| crystal | space group | case | method | work function [eV] | measured |
|---|---|---|---|---|---|
| V3GeC2 | P63/mmc | (10-12) surface | r2SCAN | 4.06 | - |
| Sc₂Ti₂N₃ | C2/m | (101)-oriented surface | r2SCAN | 2.96 | - |
| CaAl₂P₂ | P6₃/mmc | (10-10)-oriented surface | r2SCAN | 3.57 | - |
| Ba3Zn2As4 | C2/m | (001) surface | r2SCAN+rVV10 | 3.10 | - |
| Er₃Co₂Ge₄ | C2/m | (100)-oriented surface | r2SCAN | 3.11 | - |
| dinickel germanide | P6₃/mmc | (11-24)-oriented surface, no spin | r2SCAN | 4.80 | - |
| LaGaTe2 | Cmcm | (131) surface | r2SCAN+rVV10 | 3.31 | - |
| HgTl6 | R-3 | (11-20) surface | r2SCAN | 3.53 | - |
| SrAg₂Bi₂ | P4/nmm | (001)-oriented surface | PBEsol | 4.54 | - |
| Fe10Al6B | P-31m | (3-1-21) surface | r2SCAN | 4.35 | - |
| Ta₃N | P6₃22 | (10-11)-oriented surface | r2SCAN | 3.95 | - |
| Zr₃Al₂O | P4/mbm | (110)-oriented surface | r2SCAN | 3.22 | - |
| Ba₂W₂N₅ | C2/m | (001)-oriented surface | r2SCAN | 1.37 | - |
| MnP-type platinum monogermanide | Pnma | (101)-oriented surface | r2SCAN | 5.02 | - |
| D03 Fe₃Ga | - | (110)-oriented surface | r2SCAN | 4.73 | - |
| Zr₂Te₃ | R-3 | (2-1-16)-oriented surface | r2SCAN | 4.04 | - |
| dinickel boride | Pnma | (112)-oriented surface, no spin | r2SCAN | 5.06 | - |
| TbDy₂Pd | Pnma | (021)-oriented surface | r2SCAN | 3.23 | - |
| Ho₂Ir₂Si | C2/c | (110)-oriented surface | r2SCAN | 2.81 | - |
| Ta₂Ge | Pnma | (112)-oriented surface | r2SCAN | 4.39 | - |
| fluorite-type CoSi2 | Fm-3m | (331) surface, no spin | r2SCAN | 4.97 | CoSi2 (Fm-3m): work function = 4.4 eV (approximate mid-value of reported values) |
| face-centered cubic iridium | - | (110)-oriented surface | r2SCAN | 5.16 | work function = 5.42 eV (fcc, single crystal, (110) face, field emission retarding potential) |
| Cr₆O₁₁ | P-1 | (103)-oriented surface | r2SCAN | 5.71 | - |
| MgZr8 | I4/mmm | (301) surface | r2SCAN | 4.13 | - |
| Sc₃AsTe₂ | C2/m | (131)-oriented surface | PBEsol | 3.56 | - |
| Pd₂SnBi | Pmmn | (001)-oriented surface | r2SCAN+rVV10 | 4.39 | - |
| Sc₂ZnSi₂ | C2/m | (311)-oriented surface | r2SCAN | 3.90 | - |
| Ti₆TaRh₅ | Immm | (011)-oriented surface | r2SCAN | 3.60 | - |
| ditantalum silicide | I4/mcm | (101)-oriented surface | r2SCAN | 3.98 | - |
| MnFe₄Ga | P-1 | (001)-oriented surface | r2SCAN | 3.79 | - |
| Zr₂PtSi₂ | C2/m | (10-1)-oriented surface | r2SCAN | 3.86 | - |
| Ba₂Ag₂Sn | C2/c | (100)-oriented surface | r2SCAN+rVV10 | 2.09 | - |